First-principles data

Hf4O (space group Pm-3m, #221), titanium dopant on a hafnium site (14-fold site), substituted fraction x = 1/32
functional: PBEsol
DOS near E_F (about ±0.4 eV): 0.752 states/eV per atom

Ca2GaAl2 (space group C2/m), Zn substituting for Ga, 1 in 6
functional: r²SCAN
DOS near E_F (about ±0.4 eV): 0.439 states/eV per atom

gamma-TiAl (space group P4/mmm), Cr substituting for Al, 1 in 16
functional: BEEF-vdW
DOS near E_F (about ±0.4 eV): 0.902 states/eV per atom

RuNi4Al5 (space group P4/mmm, #123), lead dopant on an aluminum site (site 3 of 3), substituted fraction x = 1/20
functional: PBEsol
DOS near E_F (about ±0.4 eV): 0.454 states/eV per atom

ZrMo2N3 (space group P63/mcm), neutral Mo vacancy, 36-atom cell
functional: PBEsol
DOS near E_F (about ±0.4 eV): 0.387 states/eV per atom

Hf4Co7Ge6 (space group Im-3m, #229)
functional: rMGGAC
DOS near E_F (about ±0.4 eV): 0.515 states/eV per atom

BaAu3Ge (space group C2/m, #12), zinc dopant on a gold site (4-fold site), substituted fraction x = 1/18
functional: PBEsol
DOS near E_F (about ±0.4 eV): 0.381 states/eV per atom

RhCo2Ni3Al6 (space group Amm2, #38), neutral aluminum on the nickel site (site 2 of 3), 24-atom supercell
functional: r²SCAN
remark: doubtful: the cells may be in different spin or electronic states, so their differences needn't come from the stated change
DOS near E_F (about ±0.4 eV): 0.361 states/eV per atom

CuAl5 (space group P-6m2)
functional: LAK
DOS near E_F (about ±0.4 eV): 0.376 states/eV per atom

Hf2NbTe2 (space group I4/mmm, #139)
functional: rev-vdW-DF2
DOS near E_F (about ±0.4 eV): 0.528 states/eV per atom

Mg6VFeO8 (space group P4/mmm, #123)
functional: v2-sregTM
DOS near E_F (about ±0.4 eV): 0.270 states/eV per atom
spin polarization ratio near the Fermi energy: -13.17 %
largest local spin magnetic moment μ_spin: 3.442 μ_B

FeNi7 (space group P-6m2), Ag substituting for Ni (site 1 of 4), 3.57% Ag
functional: SCAN+rVV10
remark: doubtful: differences from other cells or methods may come from unequal k-meshes, smearings or other settings
DOS near E_F (about ±0.4 eV): 1.033 states/eV per atom
spin polarization ratio near the Fermi energy: -73.34 %
total spin magnetic moment of the cell: 31.2 μ_B

Ta3Nb8 (space group C2/m, #12), hafnium dopant on a tantalum site (site 1 of 2), 16.7% Hf doping
functional: r²SCAN+SOC
DOS near E_F (about ±0.4 eV): 1.360 states/eV per atom

RhCo2 (space group Fd-3m, #227)
functional: HSE06
DOS near E_F (about ±0.4 eV): 0.404 states/eV per atom
spin polarization ratio near the Fermi energy: -48.17 %
largest local spin magnetic moment μ_spin: 2.217 μ_B

Pt6PdAl (space group P4/mmm, #123)
functional: LDA
DOS near E_F (about ±0.4 eV): 0.950 states/eV per atom

SrZnSn2 (space group P21/m), Ga substituting for Zn, 12.5% Ga
functional: PBEsol
DOS near E_F (about ±0.4 eV): 0.262 states/eV per atom

SrAu6Ga4 (space group P-6m2, #187)
functional: PBEsol
DOS near E_F (about ±0.4 eV): 0.337 states/eV per atom

In6Al7 (space group R-3m, #166)
functional: SG4
DOS near E_F (about ±0.4 eV): 0.426 states/eV per atom

ZrIn2Ga (space group P4/mmm), Nb substituting for Zr, 1 in 8
functional: AM05
DOS near E_F (about ±0.4 eV): 0.443 states/eV per atom

TaNb4Si3 (space group C2/c, #15), neutral tantalum on the niobium site, 32-atom supercell
functional: PBEsol
DOS near E_F (about ±0.4 eV): 0.547 states/eV per atom

HfCrPt6 (space group P4/mmm, #123), yttrium dopant on a hafnium site, substituted fraction x = 1/4
functional: LDA
DOS near E_F (about ±0.4 eV): 0.893 states/eV per atom
spin polarization ratio near the Fermi energy: 53.95 %
total spin magnetic moment of the cell: 10.61 μ_B
largest local spin magnetic moment μ_spin: 2.722 μ_B

spinel Mg2VO4, lithium dopant on a vanadium site, 25% Li doping
functional: PBEsol
DOS near E_F (about ±0.4 eV): 0.108 states/eV per atom
total spin magnetic moment of the cell: 0.000 μ_B
largest local spin magnetic moment μ_spin: 0.000 μ_B

Pt14BiSi20 (space group P1, #1), near configuration
functional: r²SCAN
DOS near E_F (about ±0.4 eV): 0.253 states/eV per atom

MgNi2H3 (space group Cmce, #64)
functional: EV93
DOS near E_F (about ±0.4 eV): 0.291 states/eV per atom